UTe4Cl6 [C2/m] by r2SCAN+rVV10 -> electrons per atom (filled shells, U 6d) 2.2, electrons per atom (filled shells, U 5f) 2.8, band centre from the Fermi level (filled shells, U 5f) -1.14 eV, electrons per atom (filled shells, Te 5s) 1.9, band centre from the Fermi level (filled shells, Te 5s) -11.48 eV, electrons per atom (filled shells, Te 5p) 3.7
potassium iron selenide K4FeSe4 [P42/nmc] by r2SCAN+rVV10 -> electrons per atom (filled shells, K 3p) 6.0, band centre from the Fermi level (filled shells, K 3p) -13.51 eV, electrons per atom (filled shells, Fe 3d) 6.3, band centre from the Fermi level (filled shells, Fe 3d) -3.73 eV, electrons per atom (filled shells, Se 4p) 5.0, band centre from the Fermi level (filled shells, Se 4p) -1.56 eV
C24H27NO6 [P1] by r2SCAN+rVV10 -> electrons per atom (filled shells, C 2p) 2.7, band centre from the valence band top (filled shells, C 2p) -5.37 eV, electrons per atom (filled shells, H 1s) 0.6, band centre from the valence band top (filled shells, H 1s) -6.13 eV, electrons per atom (filled shells, O 2p) 4.5, band centre from the valence band top (filled shells, O 2p) -4.73 eV
strontium tantalum oxide SrTaO3 [Pnma] by r²SCAN -> electrons per atom (filled shells, Ta 5d) 2.9, band centre from the Fermi level (filled shells, Ta 5d) -5.99 eV, electrons per atom (filled shells, O 2p) 5.1, band centre from the Fermi level (filled shells, O 2p) -6.87 eV
PdCs4Ge2O7 [P-1] by r²SCAN -> electrons per atom (filled shells, Ge 4p) 1.0, band centre from the valence band top (filled shells, Ge 4p) -4.41 eV, electrons per atom (filled shells, O 2p) 5.1, band centre from the valence band top (filled shells, O 2p) -2.66 eV
rubidium scandium uranium selenide Rb3ScU2Se6 [C2/m] by r2SCAN+rVV10 -> electrons per atom (filled shells, Se 4p) 4.8, band centre from the valence band top (filled shells, Se 4p) -3.41 eV
potassium mercury neptunium oxide K2HgNp3O12 [C2/m] by r²SCAN -> electrons per atom (filled shells, K 3p) 6.0, band centre from the valence band top (filled shells, K 3p) -12.41 eV, electrons per atom (filled shells, Hg 5d) 9.7, band centre from the valence band top (filled shells, Hg 5d) -5.77 eV, electrons per atom (filled shells, Np 6d) 1.7, band centre from the valence band top (filled shells, Np 6d) -3.83 eV
HfNbMo [Amm2] by r²SCAN -> electrons per atom (filled shells, Hf 5d) 2.8, band centre from the Fermi level (filled shells, Hf 5d) -1.43 eV, electrons per atom (filled shells, Nb 4d) 4.3, band centre from the Fermi level (filled shells, Nb 4d) -1.80 eV, electrons per atom (filled shells, Mo 4d) 5.3, band centre from the Fermi level (filled shells, Mo 4d) -2.03 eV
intermetallic LaAu2Zn4 [P42/mnm] by r²SCAN -> electrons per atom (filled shells, Zn 3d) 10, band centre from the Fermi level (filled shells, Zn 3d) -7.69 eV
Zr2CN [C2/c] by r²SCAN -> electrons per atom (filled shells, Zr 4d) 2.6, band centre from the Fermi level (filled shells, Zr 4d) -3.99 eV, electrons per atom (filled shells, C 2p) 3.4, band centre from the Fermi level (filled shells, C 2p) -3.41 eV, electrons per atom (filled shells, N 2p) 4.2, band centre from the Fermi level (filled shells, N 2p) -4.77 eV
SrPd2As2 [P4/mmm] by r²SCAN -> electrons per atom (filled shells, Pd 4d) 9.3, band centre from the Fermi level (filled shells, Pd 4d) -2.96 eV, electrons per atom (filled shells, As 4s) 1.7, band centre from the Fermi level (filled shells, As 4s) -11.40 eV, electrons per atom (filled shells, As 4p) 3.8, band centre from the Fermi level (filled shells, As 4p) -3.73 eV
intermetallic SrMg3Ga2 [Immm] by r²SCAN -> electrons per atom (filled shells, Ga 4s) 1.6, band centre from the Fermi level (filled shells, Ga 4s) -6.10 eV, electrons per atom (filled shells, Ga 4p) 3.6, band centre from the Fermi level (filled shells, Ga 4p) -1.71 eV